Computed values

Crystal	System	Functional	Remark	Isotropic hyperfine parameter a for In-115 [MHz]	Principal hyperfine parameter A$_{ii}$ of ¹¹⁵In (smallest in magnitude) [MHz]	Middle eigenvalue of the In-115 hyperfine matrix (ordered by magnitude) [MHz]	Largest-magnitude principal value of the ¹¹⁵In hyperfine tensor [MHz]
amorphous In-Zn-O with In:Zn = 2:1	In atom (neighbours O at 2.09, 2.16 and 2.18 Å; H at 1.87 Å; nearest metal In at 3.26 Å; 1.87 Å from the defect) at an O vacancy with one H 3.3 Å away (charge 0; as H on metal; the missing O was bonded to 1 In and 2 Zn; the metals nearest to the vacant site are In at 2.0 Å, In at 2.0 Å, In at 2.6 Å, In at 2.7 Å and In at 3.8 Å)	HSE06 on r²SCAN geometries	not checked against measurements; a learned potential made the glass; it may ionize in a larger cell; this method's Ga and In couplings were 30 to 70% too small in two measured radicals; the isotropic part lacks core polarization; this form is never the stable one in HSE06	1403	1345	1349	1516